DFT results

r2SCAN+rVV10 gives a 3-atom Fe cluster on graphene (lowest flat-lying form) a d_min(Fe-Fe) in the cluster of 2.24 angstrom, a shortest bond length to surface C of 2.05 angstrom, a qB(cluster) of 1.14 e, a sum of the Hirshfeld spin moments of the cluster atoms of 9.0 μ_B and an E_adh (vs. isolated cluster at its as-adsorbed geometry, positive if bound) of 1.22 eV. r2SCAN+rVV10 predicts that monolayer MoS2 with an adsorbed Fe_5 cluster (most favorable stacked or standing-up configuration) has a d_min(Fe-Fe) in the cluster of 2.31 angstrom, a shortest bond length to surface S of 2.18 angstrom, a qB(cluster) of 1.75 e, a sum of the Hirshfeld spin moments of the cluster atoms of 13.0 μ_B and an E_adh (vs. isolated cluster at its as-adsorbed geometry, positive if bound) of 3.74 eV.